First-principles data

the aqueous cleavage of the Ge-Ge bond of GeH2(GeH3)-GeH3 (a cluster model of germanium) by HF2⁻, 2 further explicit waters, etchant at 1 mol/L, direct path with no adduct by LC-ωPBE-D3(BJ)/SMD//B3LYP-D4 (remark: this method missed its lab check) → G(reactant complex) − G(separated reactants) at 25 °C 28.9 kJ mol⁻¹, Gibbs energy of the transition state relative to the separated reactants (2 Ge-F bonds form, Ge-Ge breaks and H transfer, 25 °C) 163.4 kJ/mol, Gibbs energy ΔG of the post-reactive complex relative to the reactants at infinite separation (25 °C) 37.8 kJ mol⁻¹
aqueous HO₂⁻ etching step that cleaves the Si-O bond of Si(CH₃)₂(OH)-OSiH₃ (low-k organosilicate cluster model) while keeping the O-O bond of HO₂⁻, 3 extra explicit H2O, [etchant] = 1 M, associative pathway by PBE0-D3(BJ)/SMD//B3LYP-D4 (remark: this method missed its lab check) → G(reactant complex) − G(separated reactants) at 25 °C -6.8 kJ mol⁻¹, Gibbs free energy of the first transition state (Si-O bond formation) relative to the separated reactants at 25 °C 47.0 kJ mol⁻¹, G_rel of the intermediate (adduct, 25 °C, separated reactants as reference) 40.8 kJ mol⁻¹, ΔG of TS2 vs. separated reactants (Si–O cleavage, 25 °C) 60.0 kJ mol⁻¹, Gibbs energy ΔG of the post-reactive complex relative to the reactants at infinite separation (25 °C) 4.9 kJ mol⁻¹